{"compound": "metallic rhodium (Rh)", "space_group": "Fm-3m", "system": "atomic oxygen adsorbed on the (111) surface, stepped (557) surface, unreconstructed, close-packed {100}-faceted steps, 13.1 Å terraces, O adsorbed every 8.0 Å along the step, coordinated to 2 step-edge Rh", "method": "PBEsol", "remark": "converged only to about 0.04 eV", "work function change relative to the clean surface [eV]": 0.32}
{"compound": "polar o-phase (Pca21) HfO2 (011) film with 8 layers of metal ions and vacuum on both sides", "system": "polar along c, each face carrying 3 NH in place of 3 O per 37 Å²", "method": "r2SCAN on r2SCAN+rVV10 geometries", "remark": "not checked against measurements; includes the effect of the field from its faces' net charge; rough, as the bare film leaves this phase", "reaction energy relative to the bare film per O replaced by NH, with NH3 consumed and H2O released (negative if favorable) [eV]": 1.293}